Simulation summary

Nb2VRh in Ama2 / DFT-r2SCAN / worst-axis ρ0λ 15.4 ×10⁻¹⁶ Ω m²
BaLaZrN3 in P2_1/m / DFT-r2SCAN / modulus of hydrostatic compression 105 GPa
ScAuGa in P-6m2 / DFT-r2SCAN / worst-axis ρ0λ 25.0 ×10⁻¹⁶ Ω m²
KAg3Mn(CN)6 in P312 / DFT-r2SCAN / electron effective mass in the ab plane 0.50 m₀ / conduction-band effective mass along c 2.1 m₀
V4CrMn3 in P4/mmm / DFT-r2SCAN / minimum vanadium–chromium bond distance d_min 2.55 angstrom / minimum vanadium–manganese bond distance d_min 2.55 angstrom
Sr3Pb3Cu3O8Cl in Pm / r2SCAN+U+rVV10 / minimum copper–oxygen bond distance d_min 1.86 angstrom / minimum lead–oxygen bond distance d_min 2.11 angstrom / minimum strontium–oxygen bond distance d_min 2.44 angstrom / minimum strontium–chlorine bond distance d_min 3.18 angstrom
ordered CsNa0.5Li1.5Sb in Pm / r2SCAN+rVV10 / Cs 5p electron count per atom (filled states) 6.0 / DOS-weighted average of E − E_VBM over occupied Cs 5p states -9.73 eV / Sb 5s electron count per atom (filled states) 1.7 / DOS-weighted average of E − E_VBM over occupied Sb 5s states -7.89 eV / Sb 5p electron count per atom (filled states) 4.8 / DOS-weighted average of E − E_VBM over occupied Sb 5p states -1.03 eV
Ta5VMo6 in Immm / DFT-r2SCAN / hyperbolic spectral bandwidth Δ(ħω) 0.00 eV / ⟨ε2^inter⟩ (800–2500 nm) 31
AcRu2Si2 in I4/mmm / DFT-r2SCAN / actinium 6d density of states at the Fermi energy per eV per actinium atom 0.35 / actinium 5f density of states at the Fermi energy per eV per actinium atom 0.072 / ruthenium 4d density of states at the Fermi energy per eV per ruthenium atom 0.34 / silicon 3p density of states at the Fermi energy per eV per silicon atom 0.14
Ba2NiRhGa6 in R-3m / DFT-r2SCAN (remark: metallic, and in good metals electrons carry most of the heat) / B/G 1.97 / longitudinal sound velocity 4.34 km s⁻¹ / shear wave velocity 2.39 km s⁻¹ / average elastic wave velocity vm 2.66 km s⁻¹ / Debye characteristic temperature 285 K / minimal lattice thermal conductivity (k_min) 0.66 W/(m·K)
CaZn10Al2 in Fmmm / DFT-r2SCAN / CIELAB lightness L* 90 / a* (CIELAB colour) -1 / colour coordinate b* -1 / C* (CIELAB color) 1
Y2AlSn in P2_1/m / DFT-r2SCAN / CIELAB lightness L* 71 / a* (CIELAB colour) -2 / colour coordinate b* 2 / C* (CIELAB color) 3